Crystal & Space group & Case & Method & Remark & Result \\
\hline
dried amorphous SiO2, with strained, exposed Si and 1.4 free OH per nm² & - & C atom (bonded to 3 H and N; one of 4 alike) of intact adsorbed SiMe2(NMe2)2, coverage 0.69 per nm² & PBEsol ΔSCF on r2SCAN+rVV10 geometries & not checked against measurements; one small patch, and a learned potential made the glass; the surface is metastable, as it has a lower form & C 1s core-level shift with respect to C bound to 3 H and N in gaseous bis(dimethylamino)dimethylsilane 0.80 eV \\
(110) surface of MgF$_{2}$ & - & reaction Mg(CO)* + CO(g) → Mg(CO)2* at a top Mg atom (originally bonded to 5 F), surface unit cell of 1.58 nm² & rev-vdW-DF2//r2SCAN+rVV10 & not checked against measurements; a state may be metastable & reaction energy of the ligand's uptake 1.56 eV \\
InP & F$\bar{4}$3m & interstitial Cu atom at an intrinsic stacking fault (ISF) on (111), charge state +1 & r2SCAN (VASP) & - & net atomic charge of Cu from Bader analysis, lowest-energy site in the fault 0.2 e; distance from Cu to its nearest P neighbour at the most energetically favourable site in the fault 2.370 angstrom; QTAIM charge of Cu at a site remote from the fault 0.3 e; shortest Cu–P bond length far from the fault 2.388 angstrom \\
acetylacetone (enol) adsorbed on fluorinated bixbyite Y2O3(111), with 3.1 bridging F per nm² & - & coverage 0.52 per nm², reacted: split into C5H7O2 (on Y) and H (on O), 1 O-H bond opened & RPBE-D3//r2SCAN+rVV10 & not checked against measurements; other products may be lower & reactive adsorption energy from the gas (negative if exothermic) -2.24 eV \\
polar o-phase (Pca21) Hf$_{0.5}$Zr$_{0.5}$O$_{2}$ (101) film with 8 layers of metal ions and vacuum on both sides & - & alternating hafnium and zirconium planes, polar along c, strained +1.5% in both in-plane directions, both faces bare & HSE06 on r2SCAN+rVV10 geometries & this method missed its lab check; it may have no barrier to the lower form; only metastable; the k-mesh can miss a band edge & ionization energy from the bulk VBM at the positive polar surface 6.34 eV; bulk-referenced ionization potential of the negatively polarized surface 8.08 eV \\
SiH$_{3}$N(CH$_{3}$)$_{2}$/C54-TiSi$_{2}$(111) (Si-terminated) & - & - & optB88-vdW//rev-vdW-DF2 & the same calculation in rev-vdW-DF2 missed its lab check; some starts fell apart, so it may be short-lived & adsorption energy ΔE$_{ads}$ (exothermic negative) -0.96 eV; formation energy ΔE$_{f}$ with respect to gaseous CH$_{4}$, NH$_{3}$, SiH$_{4}$ and H$_{2}$ 0.62 eV \\
OH/H-terminated Si(100)-(2×1) (one of each per dimer, all OH on the same side of the row) after replacement of 0.8 OH per nm² by Cl & - & recoil ejection of Cl from the surface, chlorine at a depth of 0.14 Å from the slab's highest atom, attached through 1 Cl–Si bond, recoiling perpendicularly outward, 0 K, 1.18 nm² cell & RPBE on r2SCAN geometries & the same calculation in r2SCAN missed its lab check on differences between elements' cohesive energies & rigid dissociation energy for loss of neutral Cl (no atoms relaxed) 3.93 eV \\
InGaZnO$_{4}$ & P2/m & Zn-on-Ga antisite defect (Zn$_\text{Ga}$), ordered cations, ground-state configuration in each charge state & hybrid DFT (HSE06) & the supercell may bias an open shell's anisotropy; not checked against measurements & formation energy sensitivity to equibiaxial tensile strain in the (001) plane for the defect with charge 0, ∂E$_{form}$/∂ε -43 meV/%; dE_f/dε (uniaxial stress ∥ [100], tensile ε > 0, q = 0) -15 meV/% \\